Calculated properties

Task: estimate the r2SCAN result for Cd substituting for Zn in Cu9Zn2Ge [P4/mmm] (1 in 8).
Answer: a 3.676 Å, lattice parameter c 10.83 Å, average distance from the impurity site to the 12 nearest atoms 2.649 Å and relative change in volume per atom 1.143 %

Q: What does PET-OMat-S (machine-learned potential) give for a neutral Se-on-S antisite (site 2 of 4) in Pt5S4Se5Te [P3m1] (45-atom cell, from the pure elements) (remark: doubtful: it includes the strain energy of another functional's geometry)?
A: The defect formation energy is -0.03 eV.

Task: estimate the HSE06 result for Li2CdCoN2 (lithium cadmium cobalt nitride) [Cm] (remark: doubtful: a missing or small moment may come from starting with too little spin, or none).
Answer: mean density of states in a window of roughly ±0.4 eV centred on E_F 0.253 states/eV per atom

Q: What does r2SCAN give for intermetallic Zr3RhNi2Ga3 [P-62m]?
A: The a is 7.001 Å, the lattice parameter c is 3.403 Å, the mass density is 8.082 g/cm3, the ⟨d_NN⟩ is 2.621 Å and the smallest interatomic separation is 2.565 Å.

Q: What does PBEsol give for a (001)-oriented slab of intermetallic La8PdSn2 (~13 Å thick, indexed on the ordered crystal's axes, outermost La replaced by Ce)?
A: The WF is 3.17 eV.

Task: estimate the LDA result for the (110) surface of Cu2SiSeTe2 [Cmc21] (12.1 Å film).
Answer: calculated E_g 0.26 eV

Task: estimate the MACE-MPA-0 (machine-learned potential) result for Al5AsP3Sb [Cm].
Answer: atomic volume 22.7 Å3/atom

Q: What does r2SCAN+rVV10 give for a neutral vacant Y site (Va_Y) (site 1 of 2) in Y6As5S [C2/m] (relative to the pure elements, supercell of 36 atoms) (remark: doubtful: it includes the strain energy of another functional's geometry)?
A: The defect formation energy is 5.13 eV.

Task: estimate the r2SCAN result for intermetallic Sc3Ir2Sn [P4/mmm].
Answer: atomic volume 18.8 Å3/atom

Task: estimate the EV93 result for Ta2WN3 (tantalum tungsten nitride) [P-6m2].
Answer: mean density of states in a window of roughly ±0.2 eV centred on E_F 0.370 states/eV per atom

Q: What does r2SCAN give for a P atom occupying a S lattice site (P_S) (site 1 of 3) in Cu2GeS3 [Fdd2] (1 of 12 replaced)?
A: The a is 7.462 Å, the unit-cell edge length b is 22.48 Å, the lattice parameter c is 10.47 Å, the average distance from the impurity site to the 4 nearest atoms is 2.218 Å and the relative change in volume per atom is 0.181 %.

Task: estimate the MACE-MPA-0 (machine-learned potential) result for GeSeTe [P3m1] (remark: doubtful: it includes the strain energy of another functional's geometry).
Answer: formation energy from the elements -0.05 eV per atom

Task: estimate the MACE-MPA-0 (machine-learned potential) result for a Li atom occupying an As lattice site (Li_As) in Cu3AsS4 [P-43m] (1 of 8 replaced).
Answer: energy of substitution -1.21 eV

Q: What does r2SCAN+rVV10 give for a Cd atom occupying a Zn lattice site (Cd_Zn) in intermetallic Sc4Co3Zn [P4/mmm] (1 of 4 replaced) (remark: doubtful: it includes the strain energy of another functional's geometry)?
A: The energy of substitution is 0.23 eV.

Q: What does MS-PBEl give for TiTaAl4 [Cmcm]?
A: The mean density of states in a window of roughly ±0.4 eV centred on E_F is 0.422 states/eV per atom.

Task: estimate the r2SCAN result for the (10-10) surface of Mg2MnPd3 [P-3m1] (7.6 Å film) (remark: not the ground state).
Answer: magnetization M 0.76 μB per atom

Task: estimate the r2SCAN result for the (100) facet of intermetallic TaPd8 [I4/mmm] (thickness t = 12.4 Å).
Answer: specific surface energy 1.94 J m-2

Q: What does r2SCAN give for CdAg2GeSe3Te [Amm2]?
A: The mean density of states in a window of roughly ±0.4 eV centred on E_F is 0.273 states/eV per atom.

Task: estimate the MS-PBEl result for Ga2SiSe [I-42d].
Answer: formation energy from the elements -0.19 eV per atom

Q: What does PBEsol give for the (100) facet of SnTaO3 (tin tantalum oxide) [C2] (thickness t = 10.3 Å)?
A: The electron affinity χ is 4.93 eV.

Task: estimate the HSE06 result for the (100) facet of Pb3SSeTe [C2/m] (thickness t = 13.0 Å).
Answer: ionization energy 4.68 eV

Q: What does r2SCAN give for CdMg4GeS4Te2 [Cm]?
A: The m_e* is 0.33 mₑ.

Task: estimate the HSE06 result for Ba2OTe [P4/nmm].
Answer: calculated largest E_g near the Fermi energy 2.661 eV and calculated energy separation between the highest filled and lowest empty states 2.661 eV
In experiments on Ba2OTe (P4/nmm), the optical gap is 3.0 eV (approximate value).

Q: What does r2SCAN+D4 give for a neutral Se vacancy (site 1 of 2) in K2Cu3Se4O12 [P-1] (42-atom cell, from the pure elements) (remark: doubtful: it includes the strain energy of another functional's geometry)?
A: The defect formation energy is 4.87 eV.